Calculations on Sc4O(041) surface (No. 64) with r2SCAN yield an adsorption energy of whole H2 in r2SCAN of -0.25 eV. With r2SCAN, we obtain for Sc5Zr4N10(010) surface (No. 12) an adsorption energy of whole H2 in r2SCAN of -0.13 eV. With r2SCAN, we obtain for Fe3GaN(10-11) surface (No. 166) an adsorption energy of whole H2 in r2SCAN of -0.31 eV. With r2SCAN, we obtain for the (0001) surface of Y9In3N2 (P-3m1) an adsorption energy of whole H2 in r2SCAN of -0.18 eV. With r2SCAN, we obtain for Ho3ScO6(21-31) surface (No. 148) an adsorption energy of whole H2 in r2SCAN of -0.20 eV. With r2SCAN, we obtain for the (011) surface of LaCu5Sn (Pnma) an adsorption energy of whole H2 in r2SCAN of -0.13 eV. Calculations on Gd3GaN(100) surface (No. 221) with r2SCAN yield an adsorption energy of whole H2 in r2SCAN of -0.14 eV. With r2SCAN, we obtain for the (221) surface of Ti3Zn2N (P4132) an adsorption energy of whole H2 in r2SCAN of -0.36 eV.